{"formula": "FeNi₄S₄", "sg": "I-42m, tetragonal", "xc": "r2SCAN", "E_form [eV atom⁻¹]": -0.41}